formula	space group	system	theory	result
InGa$_{2}$Al$_{2}$As$_{5}$	I-4m2, #119	-	r2SCAN+D3(BJ)-ATM+SOC	formation energy per atom -0.48 eV/atom
Sr2Bi2O7	Imma	-2.4% uniaxial strain along [001]	optB88-vdW	atomic volume 15.7 Å^3/atom